DFT results

| Formula | Symmetry | Case | Functional | Mean in-plane stress, positive in tension [GPa] |
|---|---|---|---|---|
| AgCu4CoSn2 | Pmm2 | -1% biaxial strain in the (010) plane | DFT-PBEsol | -1.973 |
| Mo2Si4TaTi | Pmm2 | +2.4% biaxial strain in the (100) plane, other dimensions held | DFT-PBEsol | 9.612 |